Calculated properties

We ran r²SCAN on ordered Zn0.6Cd0.2Hg0.2Se0.2Te0.8 (Pm, #6) ([010] axis strained uniaxially by +1.5%) and found that its E_strain is 1.035 meV/atom and its longitudinal stress in uniaxial tension (+) or compression (−) is 0.764 GPa.

When ordered W0.5Mo0.5S0.5SeTe0.5 (P3m1, #156) (ε_biax = -2% in the (0001) plane) is calculated with rev-vdW-DF2, the E_strain is 12.17 meV/atom and the avg. in-plane stress (+ = tension) is -4.702 GPa.

We ran r2SCAN+D3(BJ) on CaPS3 (R-3, #148) ([1-100] axis strained uniaxially by +3%) and found that its E_strain is 3.920 meV/atom and its longitudinal stress in uniaxial tension (+) or compression (−) is 1.837 GPa.

We ran MACE-MPA-0 (machine-learned potential) on CrV6Ge (Pm-3, #200) ([001] axis strained uniaxially by +2.4%) and found that its E_strain is 4.856 meV/atom and its longitudinal stress in uniaxial tension (+) or compression (−) is 5.073 GPa.

When RuSrTeO6 (P312, #149) (ε_biax = -2.25% in the (0001) plane) is calculated with MACE-MPA-0+D3(BJ) (machine-learned potential), the E_strain is 10.49 meV/atom and the avg. in-plane stress (+ = tension) is -5.299 GPa.

When Cd2OTe (I-42d) (+1.5% biaxial strain in the (100) plane) is calculated with PET-OMAD-S (machine-learned potential), the E_strain is 1.092 meV/atom and the avg. in-plane stress (+ = tension) is 0.553 GPa.

When CdZn2SeTe2 (P3m1) (+1.5% uniaxial strain along [11-20], other dimensions held) is calculated with Stillinger-Weber (force field), the E_strain is 1.604 meV/atom and the longitudinal stress in uniaxial tension (+) or compression (−) is 1.225 GPa.

We ran GGA-PBEsol on Al3Ag7 (C2/m, #12) ([001]–[010] shear strain: +1.5%) and found that its E_strain is 0.711 meV/atom and its shear stress is 0.933 GPa.

When Pb4SnS5 (R-3m) (+6.75% shear strain between [11-20] and [1-100]) is calculated with PET-OMAD-S (machine-learned potential), the E_strain is 10.66 meV/atom and the shear stress is 2.015 GPa.

When ordered Mg0.25Cd0.25Hg0.5Se (I-42m, #121) (+3% (110) biaxial strain, out-of-plane dimension fixed) is calculated with SevenNet-0 (machine-learned potential), the E_strain is 15.34 meV/atom and the avg. in-plane stress (+ = tension) is 2.602 GPa.

When sulfur (P3221, #154) (ε = +1.5% along [0001], all other strain components zero) is calculated with r2SCAN+D3(BJ), the E_strain is 2.220 meV/atom and the longitudinal stress in uniaxial tension (+) or compression (−) is 2.125 GPa.

We ran PET-OMat-S (machine-learned potential) on NpSi2 (C2/c) (+2% biaxial strain in the (010) plane) and found that its E_strain is 9.974 meV/atom and its avg. in-plane stress (+ = tension) is 4.150 GPa.

When perovskite BiSrO3 ([100]–[010] shear strain: +0.75%) is calculated with r²SCAN, the E_strain is 0.174 meV/atom and the shear stress is 0.483 GPa.

When FeLuGe2 (Cmcm, #63) (ε_biax = -3% in the (001) plane) is calculated with MACE-MPA-0 (machine-learned potential), the E_strain is 4.175 meV/atom and the avg. in-plane stress (+ = tension) is -0.825 GPa.

When pretulite (scandium phosphate) ([100] axis strained uniaxially by +0.8%) is calculated with GGA-PBEsol, the E_strain is 0.401 meV/atom and the longitudinal stress in uniaxial tension (+) or compression (−) is 1.949 GPa.

When Co3CrS4 (P-43m, #215) (ε_biax = +2% in the (001) plane) is calculated with r²SCAN, the E_strain is 5.787 meV/atom and the avg. in-plane stress (+ = tension) is 2.962 GPa.

We ran SevenNet-0+D3(BJ) (machine-learned potential) on CuS2C2O6F6 (P-1, #2) (ε = -1.5% along [010], all other strain components zero) and found that its E_strain is 0.281 meV/atom and its longitudinal stress in uniaxial tension (+) or compression (−) is -0.488 GPa.

We ran optB88-vdW on half-Heusler BiNiY (F-43m, #216) (+2% (001) biaxial strain, out-of-plane dimension fixed) and found that its E_strain is 11.65 meV/atom and its avg. in-plane stress (+ = tension) is 3.930 GPa.

When ZnHg4Se2Te3 (I-4m2) (-0.5% biaxial strain in the (001) plane) is calculated with Stillinger-Weber (force field), the E_strain is 0.275 meV/atom and the avg. in-plane stress (+ = tension) is -0.289 GPa.

When IrCoTa2Ge2 (Pmc21, #26) (ε_biax = -1.2% in the (100) plane) is calculated with r²SCAN, the E_strain is 4.810 meV/atom and the avg. in-plane stress (+ = tension) is -4.356 GPa.

We ran SevenNet-l3i5 (machine-learned potential) on CuZn7 (Fmmm, #69) (ε_biax = -4.5% in the (010) plane) and found that its E_strain is 15.77 meV/atom and its avg. in-plane stress (+ = tension) is -4.213 GPa.

We ran GGA-PBEsol on ordered In1.75Ga0.25AsBi (Pm, #6) ([010] axis strained uniaxially by +0.5%) and found that its E_strain is 0.091 meV/atom and its longitudinal stress in uniaxial tension (+) or compression (−) is 0.204 GPa.

When Ca2PtAu (Amm2) (+2.4% uniaxial strain along [100]) is calculated with r2SCAN+SOC (remark: doubtful), the E_strain is 2.018 meV/atom.

We ran GGA-PBEsol on CuAg4Cl5 (R3m, #160) (ε_biax = +2.4% in the (0001) plane) and found that its E_strain is 1.507 meV/atom and its avg. in-plane stress (+ = tension) is 0.499 GPa.